DFT results

r²SCAN gives eta-Mn3N2 (I4/mmm) a volume of 11 Å³/atom.

r2SCAN+rVV10 gives Mg3AsN (I4/mcm, #140) (without spin polarization) a volume of 15 Å³/atom.

r2SCAN+rVV10 gives In3AlP4 (I-42m) a volume of 24 Å³/atom.

r²SCAN gives CuGeAsTe (R3m, #160) a volume of 25 Å³/atom.

r2SCAN+rVV10 gives SrNiTeO6 (P312, #149) a volume of 13 Å³/atom.

r²SCAN predicts that ScO2 (C2/m, #12) has a volume of 11 Å³/atom.

optB86b-vdW gives Dy2Sc (P63/mmc, #194) a volume of 28 Å³/atom.

r²SCAN predicts that MgAl2SnN4 (I-42m, #121) has a volume of 12 Å³/atom.